First-principles data

Task: estimate the mBEEF result for Cs2MnF6 (P-3m1) (+2% biaxial strain in the (0001) plane).
Answer: largest spin moment on one atom 2.780 μB, energy relative to the unstrained cell 3.025 meV/atom and mean in-plane stress, positive in tension 1.311 GPa

Task: estimate the r²SCAN result for Co2GaMn (P4/mmm) (initialized in form 1 of P4/mmm).
Answer: lattice constant a 2.882 Å, lattice constant c 5.643 Å, density 8.592 g/cm³, mean distance to the nearest neighbour 2.476 Å and shortest distance from Co to another atom 2.474 Å

Q: What does GGA-PBEsol give for Au5SnZn4 (P4/mmm)?
A: The computed band gap is 0.00 eV.

Task: estimate the SCAN+rVV10 result for C4NbW2Zr (Imma) (ordering with Imma symmetry, 62% of pairs unlike) (remark: doubtful: it includes the strain energy of another functional's geometry).
Answer: energy relative to the P2/m order 61.05 meV/atom

Q: What does PBE0 give for BaCuFTe (P4/nmm)?
A: The computed smallest direct gap is 2.578 eV.
In experiments on BaCuFTe (P4/nmm), the band gap is 2.3 eV (298 K, bulk sample).

Q: What does r²SCAN give for InGa5PSb5 (P3m1)?
A: The shear modulus (Hill average) is 32.17 GPa, the Young's modulus (Hill average) is 80.44 GPa, the elastic constant C11 is 99.00 GPa, the elastic constant C12 is 33.15 GPa, the elastic constant C13 is 26.08 GPa and the elastic constant C33 is 115.0 GPa.

Task: estimate the DFT-LDA result for NiSbSn (R-3m).
Answer: density of states within about 0.2 eV of the Fermi level 0.493 states/eV per atom

Q: What does r2SCAN+D3(BJ) give for C23H11F5O2S2 (P-1) (at p = 2 GPa) (remark: without LO-TO splitting)?
A: The highest zone-center phonon frequency is 3292 cm-1.